Calculated properties

Sn₂NiCo₃Y₄ (Cm) | PET-OMat-S (machine-learned potential) | bulk modulus: 80 GPa
Pb₅CdS₆ (C2/m) | HSE06 hybrid DFT | bulk modulus: 54 GPa
InAgBaP₂ (C2/m) | PET-OMat-S (machine-learned potential) | bulk modulus: 41 GPa
AgScSrTe₃ (P2₁/m) | DFT (PBEsol) | bulk modulus: 40 GPa